Task: estimate the DD-PBE0 on HSE06 geometries result for a substitutional selenium impurity at the oxygen site in monoclinic HfO$_2$ [P2$_1$/c] (charge -1, spin 1/2, on the O site with 3 Hf at a mean 2.08 Å, about C1 symmetry, nucleus: Se with 4 Hf at 2.45 to 2.96 Å and 3 O at 2.66 to 2.78 Å, part of the defect, 2.47 Å from the atom with the most spin) (remark: the isotropic part lacks core polarization).
Answer: isotropic ⁷⁷Se hyperfine coupling constant -21.0 MHz and axial part b of the ⁷⁷Se hyperfine interaction (A∥ = a$_{iso}$ + 2b) -1.69 MHz

Q: What does PBEsol on HSE06 geometries give for a fluorine interstitial neighboring a selenium substitutional in Si-I (charge 0, spin 1/2, about Cs symmetry, nucleus: Se with 3 Si at 2.41 to 2.42 Å and 1 F at 2.50 Å, part of the defect, 2.42 Å from the atom with the most spin) (remark: probably depends on the cell's size; sensitive to the k-mesh; the isotropic part lacks core polarization; in a test radical the isotropic part was over 25% off the all-electron value)?
A: The isotropic ⁷⁷Se hyperfine coupling constant is 394 MHz and the axial part b of the ⁷⁷Se hyperfine interaction (A∥ = a$_{iso}$ + 2b) is 17.4 MHz.